Calculated properties

NiAg4Cu2 [I4/mmm, No. 139] by r2SCAN meta-GGA -> ΔEf 0.2 eV per atom
Ca2RhAgGa [Imm2, No. 44] by r2SCAN meta-GGA -> ΔEf -0.5 eV per atom
LaZnAsO [R-3m, No. 166] by HSE06 hybrid DFT (remark: doubtful: it includes the strain energy of another functional's geometry) -> ΔEf -2.0 eV per atom
PdPt3Se4 [C2/m, No. 12] by SOGGA -> ΔEf -0.1 eV per atom
Cs2RbWF6 [Fm-3m, No. 225] by DFT-LDA (remark: doubtful: it includes the strain energy of another functional's geometry) -> ΔEf -2.5 eV per atom
Rh2ZnAl [P4/mmm, No. 123] by AM05 -> ΔEf -0.8 eV per atom
LaAg2Ga2 [I4/mmm, No. 139] by r2SCAN meta-GGA -> ΔEf -0.5 eV per atom
MoAg2Cu [I4/mmm, No. 139] by optB86b-vdW -> ΔEf 0.6 eV per atom